Calculated properties

## (010) M'-type yttrium tantalate surface, 16.3 Å film
DFT-PBEsol results
ionisation energy: 7.64 eV

## α-PtO2 [P-3m1], sheet, 1 layer
WC results
ionisation energy: 7.20 eV

## (010) monoclinic ordered Ge0.25Si0.75 surface [P2_1/m], 5.8 Å film, hydrogen-capped
DFT-PBE results
ionisation energy: 5.16 eV

## indium arsenide, film, in (110) orientation,, about 11 Å thick
DFT (LDA) results
ionisation energy: 5.05 eV

## sinoite (disilicon dinitride oxide), (110) surface plane, 4.7 Å film
DFT-r2SCAN results
ionisation energy: 7.00 eV

## rhombohedral Sb2SeTe2 [R3m], freestanding sheet, 2 layers
DFT (LDA) results
remark: doubtful
ionisation energy: 4.67 eV

## cadmium telluride, film, in (110) orientation,, about 14 Å thick
optB88-vdW results
ionisation energy: 5.21 eV

## ordered Sn0.5Ge0.5S, freestanding sheet
revPBE results
ionisation energy: 4.79 eV